Calculated properties

r2SCAN predicts that orthorhombic RuSi2 (Cmce) has a minimum matching area on Si(001) within 2% lattice mismatch of 133 Å² and a lattice mismatch strain with Si(001) at the best simple match of 5.8 %.
r2SCAN gives monoclinic Ga2Si2O7 (C2/m) a minimum matching area on Si(001) within 2% lattice mismatch of 237 Å² and a lattice mismatch strain with Si(001) at the best simple match of 17.5 %.
r2SCAN predicts that hexagonal AlPtMn (P63/mmc) has a minimum matching area on Si(001) within 2% lattice mismatch of 119 Å² and a lattice mismatch strain with Si(001) at the best simple match of 9.9 %.
r2SCAN gives orthorhombic GaFeMn (Pnma) a minimum matching area on Si(001) within 2% lattice mismatch of 148 Å² and a lattice mismatch strain with Si(001) at the best simple match of 6.4 %.